First-principles data

Compound & Space group & Method & Remark & Alloy formation enthalpy from the Pnma parent compounds ScAlO$_{3}$ and ScInO$_{3}$ [meV per atom] \\
\hline
InAlSc$_{2}$O$_{6}$ & P2$_{1}$/c, monoclinic & HSE06 hybrid DFT & doubtful: the cell and its end members may not have kept one structure & 23.29 \\